Simulation summary

crystal; system; method; remark; BDE at 0 K [eV]
the gas-phase dissociation SnMe(OH)3 → SnMe(OH)2 + OH; -; CCSD(T)//ωB97X-D3(BJ); not checked against measurements; 4.03
vapor-phase Sc(NH₂)₃ splitting into neutral Sc(NH₂)₂ and NH₂ fragments; -; B2GP-PLYP-D3(BJ)//ωB97X-D3(BJ); not checked against measurements; 4.37
the gas-phase dissociation SnCl2(thf) → SnCl(thf) + Cl; thf: tetrahydrofuran; B2GP-PLYP-D3(BJ)//ωB97X-D3(BJ); not checked against measurements; 4.11
the gas-phase dissociation AsCl2(NHMe) → AsCl2 + NHMe; -; ωB97M-V//ωB97X-D3(BJ); not checked against measurements; 2.77
the gas-phase dissociation Sb(SiH3) → Sb + SiH3; -; ωB97M-V//ωB97X-D3(BJ); not checked against measurements; 2.25
gas-phase dissociation GeF4(NHMe2) → GeF4 + HNMe2; -; r²SCAN-D4//ωB97X-D3(BJ); not checked against measurements; 1.05
dissociation of IrOCl₃ into IrCl₃ and O in the gas phase; -; ωB97M-V//ωB97X-D3(BJ); not checked against measurements; 3.66
the gas-phase dissociation Mo(SiH3)F5 → Mo(SiH3)F4 + F; -; B2GP-PLYP-D3(BJ)//ωB97X-D3(BJ); not checked against measurements; 3.50